Q: What does DFT (r2SCAN) give for LiMgB15C3N12 in #147?
A: The magnetic moment per atom is 0.00 μB/atom.